According to r2SCAN+rVV10//rev-vdW-DF2, conversion of surface-bound cyclo[CCH2CH2CCHCH2CHCH] to cyclo[CCCH2CH2CCHCH2CH] by O adatoms, with OH* as co-product, on Ir(100) (remark: the same calculation in rev-vdW-DF2 missed its lab check) has a reaction barrier referenced to the separately adsorbed reactants of 1.07 eV.
According to rev-vdW-DF2, the reaction Rh(acac)(cod)* + O* → Rh(cyclo[CCH2CH2CHCHCH2CH2CH])(acac)* + OH* on Rh(100) (acac: acetylacetonate, cod: 1,5-cyclooctadiene) (remark: this method missed its lab check) has a reaction barrier referenced to the separately adsorbed reactants of 0.46 eV.
According to optB88-vdW//rev-vdW-DF2, (CH3)3CNH2* + O* → CH3C(CH2)(CH3)NH2* + OH* on Mo(110) predosed to 10.7 O per nm² (1.12 nm² cell) (remark: the same calculation in rev-vdW-DF2 missed its lab check on clean surfaces' barriers; the layer has a lower arrangement that the search missed; the layer rearranges into a higher form than its reference, and a lower one may exist) has a reaction barrier referenced to the separately adsorbed reactants of 1.64 eV and a coverage-induced shift of the transition-state energy from its clean-surface value, both relative to the gas phase of 0.46 eV.